Calculated properties

[hybrid DFT (HSE06)] near-interface N vacancy in SiO2/GaN(1-100), in the GaN, 0.5 Å away from interface 1, site bonded to 3 gallium and 1 silicon atoms (remark: one site in one model; includes a wider rearrangement of the stack; the carrier is trapped on other atoms nearby; this method missed its lab check): +1/0 trap level above the GaN valence band edge = 2.92 eV, trap level (+1/0) below E_C of GaN = 0.29 eV, (+1/0) charge transition level above the VBM of amorphous SiO2 = 3.82 eV, E_c − E(+1/0), amorphous SiO2 = 3.66 eV, 0/-1 trap level above the GaN valence band edge = 2.98 eV, trap level (0/-1) below E_C of GaN = 0.23 eV